DFT results

clean Mo(110) compared with amorphous Ta2O5 with an OH density of 4.7 nm⁻², initial uptake of MoF6 with no inhibitor, precursor at 10 Pa
functional: transition-state theory on r2SCAN+rVV10 (no better than guessing on published processes)
remark: this method missed its lab check on sticking probabilities; first steps on ideal surfaces, not a film's selectivity; one patch of a glass that a learned potential made; the slab has a lower form; this approach missed its lab check on selectivity; uptake on Mo(110) may be too high
log10 of the relative uptake rate on Mo(110) versus Ta2O5 at 250 °C: 0.0
log10 of the relative uptake rate on Mo(110) versus Ta2O5 at 400 °C: 0.0
log10 of the relative uptake rate on Mo(110) versus Ta2O5 at 550 °C: 0.2